Simulation summary

At the r2SCAN+U level, the (010) facet of Ge3Mo2O9 [P-1] shows an ionization potential of 5.80 eV.

At the r²SCAN level, K2Ca(SO4)2 [R-3m] shows a net moment of 0.00 μB per atom.

At the HSE06 level, Zn3BeSe4 [P-4m2] shows a complexity factor of the holes in HSE06 of 0.8, a hole mass in HSE06, in the lightest direction of 0.53 mₑ, a hole mass in HSE06, in the heaviest direction of 0.77 mₑ, a least vertical distance from the holes' band to the next, near its edge, in HSE06 of 0.09 eV, an assured complexity factor of the holes in HSE06 of 0.8 and an assured density-of-states mass of the holes in HSE06 of 0.50 mₑ.

According to r²SCAN, TlAgCd2Se2S2 [Fmm2] has a density of 5.80 g/cm³, an energy above competing phases of 28 meV/atom and a cohesive energy of 2.75 eV/atom.